## GaAgLa [Imm2, no. 44]
r²SCAN results
spectral extent of optical hyperbolicity: 0.00 eV
average interband ε₂ between 800 and 2500 nm: 34

## Pd₆Mg₂P [Immm, no. 71]
r²SCAN results
zz component of the Mg electric-field-gradient tensor in its principal axis system: 0.05 ×10²¹ V/m²
Mg quadrupolar asymmetry parameter ηQ: 0.78
absolute value of the nuclear quadrupole coupling constant of magnesium: 0.223 MHz
highest ν_NQR(Mg): 0.061 MHz
zz component of the P electric-field-gradient tensor in its principal axis system: 0.64 ×10²¹ V/m²
P quadrupolar asymmetry parameter ηQ: 0.91